DFT results

Crystal & Symmetry & Case & Theory & Mean distance to the nearest neighbour [Å] & Distance between the film's outermost nuclei [Å] & Shortest distance between two atoms [Å] \\
\hline
ScZrRh2 (110) surface & Fm-3m & 9.1 Å film & r2SCAN & 2.715 & 7.172 & 2.627 \\
MgPtSn (10-10) surface & P-62m & 10.7 Å film & r2SCAN & 2.722 & 9.594 & 2.576 \\